First-principles data

beta-Si₃N₄ / DFT-r2SCAN / static relative permittivity 7.7; vs experiment: static permittivity = 7.9 (ceramic, hot-pressed, at 10 GHz)
V₄Y₃LaO₁₆ in C222, #21 / DFT-r2SCAN / static relative permittivity 11.6
BaN₆ in P2₁/m, #11 / DFT-r2SCAN / static relative permittivity 6.9; vs experiment: static permittivity = 7.7
In3AsO7 in C2221 / DFT-r2SCAN / static relative permittivity 24.8
SiSe in Cmc2₁, #36 / r2SCAN and r2SCAN+rVV10 / static relative permittivity 10.5
WYN₃ in Pmc2₁, #26 / DFT-r2SCAN / static relative permittivity 23.0
RbH₂PO₄·H₂O in P2₁/c, #14 / DFT-r2SCAN / static relative permittivity 5.7
CsNbP₂O₈ in C2/m, #12 / DFT-r2SCAN / static relative permittivity 9.9